Simulation summary

binary-encounter-Bethe (BEB) theory on Hartree-Fock orbitals with an ωB97M-V threshold gives gaseous NSi2H6 (name: disilylaminyl radical) (remark: not checked against measurements) a total electron-impact ionization cross section Q$_{ion}$(10 eV) of 0.0117 Å², a total electron-impact ionization cross section Q$_{ion}$(12 eV) of 0.157 Å², a total electron-impact ionization cross section Q$_{ion}$(15 eV) of 1.07 Å², a total electron-impact ionization cross section Q$_{ion}$(20 eV) of 3.48 Å², a total electron-impact ionization cross section Q$_{ion}$(30 eV) of 6.93 Å² and a total electron-impact ionization cross section Q$_{ion}$(50 eV) of 9.38 Å².
binary-encounter-Bethe (BEB) theory on Hartree-Fock orbitals with an ωB97M-V threshold predicts that gaseous AgO (name: silver monoxide) (remark: not checked against measurements; Hartree-Fock's electronic state may differ from DFT's) has a total electron-impact ionization cross section Q$_{ion}$(10 eV) of 0.0631 Å², a total electron-impact ionization cross section Q$_{ion}$(12 eV) of 0.323 Å², a total electron-impact ionization cross section Q$_{ion}$(15 eV) of 0.848 Å², a total electron-impact ionization cross section Q$_{ion}$(20 eV) of 2.21 Å², a total electron-impact ionization cross section Q$_{ion}$(30 eV) of 4.13 Å² and a total electron-impact ionization cross section Q$_{ion}$(50 eV) of 5.88 Å².
binary-encounter-Bethe (BEB) theory on Hartree-Fock orbitals with an ωB97M-V threshold predicts that gaseous B(OEt) (name: ethoxoboron) (remark: not checked against measurements) has a total electron-impact ionization cross section Q$_{ion}$(10 eV) of 0.159 Å², a total electron-impact ionization cross section Q$_{ion}$(12 eV) of 0.540 Å², a total electron-impact ionization cross section Q$_{ion}$(15 eV) of 1.14 Å², a total electron-impact ionization cross section Q$_{ion}$(20 eV) of 2.69 Å², a total electron-impact ionization cross section Q$_{ion}$(30 eV) of 5.32 Å² and a total electron-impact ionization cross section Q$_{ion}$(50 eV) of 7.65 Å².
binary-encounter-Bethe (BEB) theory on Hartree-Fock orbitals with an ωB97M-V threshold predicts that gaseous GaMe3(PMe3) (name: trimethyl(trimethylphosphine)gallium) (remark: not checked against measurements) has a total electron-impact ionization cross section Q$_{ion}$(10 eV) of 0.545 Å², a total electron-impact ionization cross section Q$_{ion}$(12 eV) of 1.58 Å², a total electron-impact ionization cross section Q$_{ion}$(15 eV) of 3.66 Å², a total electron-impact ionization cross section Q$_{ion}$(20 eV) of 9.16 Å², a total electron-impact ionization cross section Q$_{ion}$(30 eV) of 17.0 Å² and a total electron-impact ionization cross section Q$_{ion}$(50 eV) of 23.4 Å².